Simulation summary

compound & case & theory & remark & result \\
\hline
gaseous TiCl & name: titanium monochloride & B2GP-PLYP-D3(BJ)//ωB97X-D3(BJ) & not checked against measurements & adiabatic ionization energy 6.96 eV; electron affinity at the fixed neutral geometry 1.06 eV; adiabatic electron affinity 1.13 eV; anion vertical electron detachment energy (VEDE) 1.18 eV \\
gaseous BMe2 & name: dimethylboron & r²SCAN-D4//ωB97X-D3(BJ) & - & adiabatic ionization energy 6.11 eV \\
gaseous C6H7 (SMILES [CH]1C=CC=CC1) & - & ωB97M-V//ωB97X-D3(BJ) & not checked against measurements & adiabatic ionization energy 6.68 eV \\
gaseous GaHEt2 & name: diethylhydridogallium & CCSD(T)//ωB97X-D3(BJ) & not checked against measurements & adiabatic ionization energy 8.41 eV \\
gaseous SiOBr & name: bromooxosilicon & r²SCAN-D4//ωB97X-D3(BJ) & - & adiabatic ionization energy 9.18 eV \\
gaseous PH2PH & - & ωB97M-V//ωB97X-D3(BJ) & not checked against measurements & adiabatic ionization energy 7.90 eV \\
gaseous GeH2Br2 & name: dibromogermane & ωB97M-V//ωB97X-D3(BJ) & not checked against measurements & adiabatic ionization energy 10.07 eV; adiabatic electron affinity 1.27 eV; anion vertical electron detachment energy (VEDE) 3.01 eV \\
gaseous VS2 & name: vanadium disulfide & ωB97M-V//ωB97X-D3(BJ) & not checked against measurements; unsure, as CCSD(T) disagrees; spin-contaminated & AIE (cation rearranges) 7.26 eV \\
gaseous S3 & name: trisulfur & ωB97M-V//ωB97X-D3(BJ) & not checked against measurements & AIE (cation rearranges) 8.98 eV; electron affinity at the fixed neutral geometry 2.34 eV \\
gaseous Hf(OMe)4(NHMe2) & name: (dimethylamine)tetramethoxohafnium & PBE0-D3(BJ)//ωB97X-D3(BJ) & not checked against measurements; DFT may falsely share the charge between the ion's pieces & adiabatic ionization energy (AIE) with the cation as a loose complex of fragments 7.57 eV \\
gaseous Co(CO)(NO)(N2) & name: carbonyl(dinitrogen)(nitrosyl)cobalt & r²SCAN-D4//ωB97X-D3(BJ) & not checked against measurements & adiabatic ionization energy 7.81 eV; electron affinity at the fixed neutral geometry 1.38 eV \\
gaseous PhPO3H2 & name: phenylphosphonic acid & ωB97M-V//ωB97X-D3(BJ) & not checked against measurements & adiabatic ionization energy 9.20 eV \\